Simulation summary

(2×1)-reconstructed Ge(100) with OH/H-capped dimers (one of each per dimer, every OH on the same side of the row) after OH→Cl exchange of 3.1 per nm², 1.28 nm^2 surface supercell / r²SCAN+rVV10 (remark: from a provisional projection) / mean Cl-Ge ICOHP for added Cl bonded to 1 Ge: -6.21 eV / ICOBI_avg (Cl–Ge) for added Cl with 1 Cl–Ge bonds: 0.87